compound  symmetry  system  functional  remark  result
HfTiZnIn  P4mm  (001) biaxial strain, ε = +2.4%  HSE06 hybrid DFT  -  electronic density of states near the Fermi level (within about 0.2 eV) 0.686 states/eV per atom; mean Fermi speed 3.182 10⁵ m/s; strain energy 5.306 meV per atom; average in-plane stress (σxx + σyy)/2 (tensile > 0) 1.556 GPa
MgIn2P2  R-3m  -  DFT-LDA  -  electronic density of states near the Fermi level (within about 0.2 eV) 0.086 states/eV per atom
Mn3Co4Ge  I4/mmm  (100) biaxial strain, ε = -0.8%  r2SCAN meta-GGA  -  electronic density of states near the Fermi level (within about 0.2 eV) 0.567 states/eV per atom; spin polarisation near the Fermi level 86.64 %; largest single-site spin moment (m_max) 3.120 μ_B; strain energy 1.940 meV per atom; average in-plane stress (σxx + σyy)/2 (tensile > 0) -3.570 GPa
CoMo  Pm-3m  -  DFT-LDA  not the ground state  electronic density of states near the Fermi level (within about 0.2 eV) 2.047 states/eV per atom; spin polarisation near the Fermi level -35.94 %; largest single-site spin moment (m_max) 1.195 μ_B
BaSn2Ge2  I4/mmm  -  LDA (VWN)  -  electronic density of states near the Fermi level (within about 0.2 eV) 0.362 states/eV per atom
Ti3GaC  Cmcm  -0.8% uniaxial strain along [001]  r2SCAN-L  -  electronic density of states near the Fermi level (within about 0.2 eV) 0.662 states/eV per atom
Au4AgIn  C2/m  -  r2SCAN+SOC  -  electronic density of states near the Fermi level (within about 0.2 eV) 0.303 states/eV per atom
CuTe  P42/mnm  -  MS-B86bl  -  electronic density of states near the Fermi level (within about 0.2 eV) 0.791 states/eV per atom
Si5C  P3m1  -  DFT (PBEsol)  -  electronic density of states near the Fermi level (within about 0.2 eV) 0.141 states/eV per atom
Ca2Pt3Si  R-3m  -  r2SCAN meta-GGA  -  electronic density of states near the Fermi level (within about 0.2 eV) 0.438 states/eV per atom; unscreened plasma energy averaged over polarisation directions 4.935 eV; ħω_p,ab 3.988 eV; ωp ∥ c 6.424 eV; direction-averaged ρλ 13.39 10⁻¹⁶ Ω m²; basal-plane ρλ 19.21 10⁻¹⁶ Ω m²
4H-Ag  P63/mmc  -2.4% uniaxial strain along [11-20]  DFT-LDA  -  electronic density of states near the Fermi level (within about 0.2 eV) 0.266 states/eV per atom; mean Fermi speed 13.72 10⁵ m/s; applied uniaxial stress (σ > 0 for tension) -2.761 GPa
MgRh5  P-62m  (0001) biaxial strain, ε = +2%  N12  -  electronic density of states near the Fermi level (within about 0.2 eV) 1.321 states/eV per atom; strain energy 12.80 meV per atom; average in-plane stress (σxx + σyy)/2 (tensile > 0) 6.952 GPa